Task: estimate the HSE06 result for the point defect H_{i} in a-Al0.4286N0.1429O0.4286 (remark: this method failed its lab check in oxides; a learned potential made the glass; the carrier often lies away from the defect; often metastable).
Answer: standard deviation of the (+1/0) trap level above EV among sites 0.46 eV

Task: estimate the HSE06 result for Ba on La's site in amorphous La2Si2O7 (remark: this method failed its lab check; a learned potential made the glass).
Answer: standard deviation of the (0/-1) trap level above EV among sites 0.31 eV